Simulation summary

According to ωB97X-D3(BJ), gaseous CClI3 (name: chlorotriiodomethane) has a distance between the carbon and chlorine atoms of 1.756 angstrom, a central atom–ligand distance d(C–I) of 2.123 angstrom, an angle Cl-C-I of 110 degrees and an angle I-C-I of 109 degrees.

At the ωB97X-D3(BJ) level, gaseous CClBr3⁻ (doublet, anion of: tribromochloromethane) shows a distance between the carbon and chlorine atoms of 1.745 angstrom, a shortest centre–ligand C–Br bond distance of 1.918 angstrom, a longest center-to-ligand C–Br distance of 2.633 angstrom, a minimum Br-C-Br angle of 108 degrees, a largest Br–C–Br bond angle of 111 degrees and a smallest bromine–carbon–chlorine angle of 107 degrees.

According to ωB97X-D3(BJ), the abstraction reaction SiCl₄ + CH₃ → SiCl₃ + CH₃Cl in the gas phase has a length of the new carbon–chlorine bond in the second reaction product of 1.77 angstrom, a Mayer bond index for the C-Cl bond formed in the second product of 0.97 and a q(C) (Hirshfeld, second product) of -0.08 e.

According to ωB97X-D3(BJ), the activated complex in the gas-phase conversion of MoCl₅ and Si(OCH₃)(OSiH₃)₃ into Mo(OSi(OSiH₃)₃)Cl₄ and CH₃Cl (doublet path; second reactant: a molecular model of a methoxy group; surface modeled: silica) has a C···Cl separation in the nascent bond of 2.57 angstrom and a Mayer's bond order for the nascent carbon-chlorine bond of 0.35.